Calculated properties

Crystal  System  Theory  Remark  Result
otherwise uncovered silicon (001) surface with 2×1 periodicity  reaction CH3* + H* → CH4(g) (recombinative desorption) at neighbouring atoms of two dimers in one row (Si-CH3 and Ge-H), surface supercell of 2.36 nm²  transition-state theory on HSE06-D3(BJ)//r²SCAN+rVV10  r2SCAN+rVV10 missed its lab check on barriers  log10 of the rate constant of crossing the barrier in s⁻¹ (400 °C) -5.8; log10 of the rate constant of crossing the barrier in s⁻¹ (600 °C) -1.5; log10 of the rate constant of crossing the barrier in s⁻¹ (800 °C) 1.2; log10 of the rate constant of crossing the barrier in s⁻¹ (1000 °C) 3.1
strained Si(001)-2x1:H (−3.0% in-plane, negative for compression)  reaction H* + H* → H2(g) (recombinative desorption; both atoms leave one Si atom) with both atoms from the first of two neighbouring top atoms that aren't dimerised (SiH-H and SiH-H), surface supercell of 2.22 nm²  transition-state theory on ωB97M-V//r²SCAN+rVV10  r2SCAN+rVV10 missed its lab check on barriers  log10 of the rate constant of crossing the barrier in s⁻¹ (400 °C) -0.7; log10 of the rate constant of crossing the barrier in s⁻¹ (600 °C) 2.9; log10 of the rate constant of crossing the barrier in s⁻¹ (800 °C) 5.2; log10 of the rate constant of crossing the barrier in s⁻¹ (1000 °C) 6.8
(101) surface of α-cristobalite SiO2 with 4.9 Q³ silanols per nm²  reaction O-AlEt2* + NH2 → O-AlEt(CH2CH2)* + NH3 (hydrogen abstraction by a radical; following O-H* + AlEt3 → O-AlEt2* + C2H6; the grafted Al is bonded to one O and one OH of the surface), simulation cell of area 1.63 nm²  transition-state theory on RPBE//r²SCAN+rVV10  not checked against measurements; depends by tenths of an eV on whether the radical is hydrogen-bonded; depends on whether the radical takes a hydrogen bond  log10 of the rate constant of crossing the barrier in s⁻¹ (from the adsorbed state, 300 °C) 10.2; log10 of the rate constant of crossing the barrier in s⁻¹ (from the adsorbed state, 400 °C) 10.4